Computed values

According to r²SCAN on r²SCAN+rVV10 geometries, a Br atom (bonded to 2 Zn of the surface) of reacted HBr (split into Br (on Zn) and H (on O)) on bare wurtzite ZnO(10-10) (coverage 0.75 per nm²) (remark: other products may be lower) has a Bader effective charge of bromine in the ground state of -0.55 e, a Br Bader charge (core-hole state, incl. hole charge) of 0.11 e and an adsorbate's uptake of Bader electrons in response to core ionisation (overstates the charge transfer) of 0.33.
According to r²SCAN on r²SCAN+rVV10 geometries, a Br atom (bonded to H, and to Zr of the surface) of intact adsorbed HBr on clean (-111) face of ZrO₂ in the monoclinic phase (at a coverage of 0.75/nm²) (remark: at best metastable, as a reacted form is lower) has a Bader effective charge of bromine in the ground state of -0.13 e, a Br Bader charge (core-hole state, incl. hole charge) of 0.41 e and an adsorbate's uptake of Bader electrons in response to core ionisation (overstates the charge transfer) of 0.14.
According to r²SCAN on r²SCAN+rVV10 geometries, a Br atom (no bond to the surface; accepting 3 H bonds from O) of reacted HBr (split into Br (with no bond to the surface) and H (on O)) on Si(111) surface with each topmost Si atom capped by one OH (at a coverage of 0.87/nm²) (remark: an idealized termination; other products may be lower) has a Bader effective charge of bromine in the ground state of -0.65 e, a Br Bader charge (core-hole state, incl. hole charge) of 0.11 e and an adsorbate's uptake of Bader electrons in response to core ionisation (overstates the charge transfer) of 0.24.
At the r²SCAN level, interstitial Br (Brᵢ) in TiAlN₂ (I4₁/amd) (Br replaces N and the displaced N goes off-lattice (lowest-energy site), neighbours 3 Al/3 Ti/8 N) shows a net Bader charge of bromine of -0.96 e and a V_Bader(Br) of 17.5 Å^3.
According to r²SCAN, interstitial Br (Brᵢ) in IrSi (iridium monosilicide) (Pnma) (another low-energy site, Br coordinated by 4 Ir and 5 Si, host Si and Ir displaced off the lattice sites, 1.07 Å from the nearest ideal Ir site) has a net Bader charge of bromine of -0.33 e and a V_Bader(Br) of 18.3 Å^3.